At the r2SCAN meta-GGA level, LiTm3In4 (space group No. 123) shows an E_f of -0.52 eV/atom.
According to r²SCAN+U, Ba2Ag2VF12 (space group P-1) has an E_f of -2.87 eV/atom.